DFT results

With r²SCAN on r²SCAN+rVV10 geometries, we obtain for a surface N atom (bonded to 3 H and Al; donating 2 H bonds to Cl, donating an H bond to N; 0.1 Å above the adsorbate-free surface's top heavy atom) beside the adsorbed product of the step N-H* + TiCl4 → N-TiCl3* + HCl on (10$\bar{1}$0)-oriented AlN whose outermost Al atoms each carry one NH$_2$ and whose outermost N atoms each carry one H (areal coverage of 1.08 per square nanometer) (remark: the product may have lower forms) an initial-state Bader charge of N (no core hole) of -1.52 e and a QTAIM charge of N in the presence of the core hole, including the hole's charge of -1.45 e.
With r2SCAN, we obtain for diffusion of Pd along the Σ11 (113)[1$\bar{1}$0] symmetric tilt GB in fcc Ir (remark: this method missed its lab check) a Q along [1$\bar{1}$0] (formation + migration) of 2.71 eV, a Q along [33$\bar{2}$] (formation + migration) of 3.76 eV, an activation energy in the easiest direction minus the bulk value of -1.46 eV and an activation energy in the easiest direction minus the bulk value, plus the segregation energy of -1.69 eV.
With r²SCAN+rVV10 on rev-vdW-DF2 geometries, we obtain for an ordered monolayer of the phosphonic acid C18H39O3P (R-PO(OH)2 → RPO3* + H2, R = octadecyl) on Al(111) (clean surface) (packing density 3.63 molecules/nm², 1 per supercell) (remark: not checked against measurements) a work function of the bare surface of 4.17 eV.
With transition-state theory on PBEsol, we obtain for In adatom at a close-packed Nb(110) step (remark: the same calculation in r2SCAN+rVV10 missed its lab check on barriers) a jump rate per path parallel to the step at its foot, 25 °C of 4.8e+07 s⁻¹, a jump rate per path parallel to the step at its foot, 100 °C of 4e+08 s⁻¹, a jump rate per path parallel to the step at its foot, 250 °C of 4.4e+09 s⁻¹ and a jump rate per path parallel to the step at its foot, 400 °C of 1.7e+10 s⁻¹.
Calculations on the band of the O-H stretch of weakly hydrogen-bonded OH bonded to Si (the lower in wavenumber of 2 such; one mode per cell) at the reacting site after the step O-H* + BCl3 → O-BCl2* + HCl on hydroxylated (101) face of α-cristobalite SiO$_2$ with 4.9 OH nm⁻² present as single silanols (lateral cell size 1.6 nm²) with r²SCAN+rVV10 (remark: such values missed their lab check in r2SCAN+rVV10; the product may have lower forms) yield a harmonic frequency of 3689 1/cm and a harmonic vibrational frequency upon H-to-D isotopic substitution of 2688 1/cm.
With HSE06 ΔSCF on r²SCAN+rVV10 geometries, we obtain for a surface O atom (bonded to N of the adsorbate; 2.6 Å above the adsorbate-free surface's top heavy atom) beside reacted NF3 (split into NO (with O from the slab, with no bond to the surface) and 3 × F (on Cu)) on bare Cu2O(111) (coverage 0.81 per nm²) (remark: its lab check passed, but had no case like this; another termination may be more stable; the surface is metastable, as it has a lower form; includes a rearrangement of the slab; other products may be lower; less sure, as electrons probably drifted into a level that the hole pulls down; functionals disagree widely) a BE(O 1s) relative to E$_{vac}$ of the surface prior to adsorption (single-line experimental calibration) of 540.91 eV and an O 1s core-level shift with respect to the substrate line of 5.24 eV.
Calculations on one impact of a neutral 25 eV Ar atom on fluorinated ($\bar{1}$11) surface of monoclinic HfO$_2$ with 18.3 fluorine atoms per square nanometer (incident at 30° from the normal, on a line that passes 1.72 Å from F 1.0 Å above the top and 1.09 Å from Hf 0.5 Å below the top, slab at 0 K, depths below the host's highest atom, negative above it) with r²SCAN molecular dynamics (remark: one trajectory, not a mean) yield a slab kinetic energy at 34.3 fs of 1.68 eV, a slab kinetic energy at 40.3 fs of 3.25 eV, a slab kinetic energy at 63.5 fs of 8.80 eV, a slab kinetic energy at 95.8 fs of 7.91 eV, a slab kinetic energy at 149.5 fs of 8.75 eV and a slab kinetic energy at 185.5 fs of 9.86 eV.
With harmonic transition-state theory on rev-vdW-DF2, we obtain for the reaction HCOOH* → HCO* + OH* on Mo(321) precovered with 9.0 CO per nm² (1.11 nm² cell) (remark: this method missed its lab check on clean surfaces' barriers; the layer has a lower arrangement that the search missed; the barrier may be too high, as the path starts above the reactants' lowest state; the layer rearranges into a higher form than its reference, and a lower one may exist; the search may have missed a lower arrangement of the layer; any barrier to entering the layer is left out) a log₁₀ of the reaction probability per gas-surface collision at 300 °C, without blocking by the layer of 0.0.
With HSE06 on r²SCAN geometries, we obtain for an O atom (bonded to 3 Ga at 1.81 to 1.94 Å) in Ga$_2$O$_3$ in the amorphous phase (defect-free, melt-quenched sample 5) (remark: such values missed their lab check; a learned potential made the glass) an electric quadrupole coupling constant C_Q of the O-17 nucleus of -5.86 MHz.
With r²SCAN + T-matrix and Boltzmann transport, we obtain for P$_\text{Zn}$ in GaInZnO$_4$ in R3m, no. 160 (ordered model, q = +3, n$_{def}$ = 1×10²⁰ cm⁻³, T = 300 K, BTE-RTA without phonon-carrier scattering) (remark: this method missed its lab check on dopants that give free carriers; the defect's scattering is probably a little low; the real, disordered material conducts heat much less well) a MFP below which phonons contribute 50% of the lattice thermal conductivity of 270 nm.
Calculations on an O atom (neighbours Zn at 1.83 Å (which has 3 O), Zn at 1.96 Å (4 O), Zn at 2.02 Å (4 O), In at 2.40 Å (6 O); 2.82 Å from the defect) at an O vacancy (charge +2; the missing O was bonded to 1 Ga and 3 Zn; nearest metals Zn at 2.2 Å, Ga at 2.2 Å, Zn at 2.2 Å, Zn at 2.6 Å and Ga at 3.2 Å) in amorphous In-Ga-Zn-O (In:Ga:Zn = 2:1:3) with r²SCAN with a full core hole (remark: such values missed their lab check; a learned potential made the glass; includes a lasting rearrangement of the glass) yield an O K-edge XAS onset shift vs. the same atom in the defect-free structure of 0.00 eV and an O K-edge XANES centroid shift (same atom, with defect minus without) of 0.07 eV.
With PBE0-D3(BJ)//ωB97X-D3(BJ), we obtain for the product complex for the gas-phase ligand-exchange reaction MoO(CH$_3$)Cl$_3$ + Al(CH$_3$)$_3$ → MoO(CH$_3$)$_2$Cl$_2$ + Al(CH$_3$)$_2$Cl (singlet state) (remark: not checked against measurements) a H − H(separated reactants) at 298 K of -120.6 kJ/mol.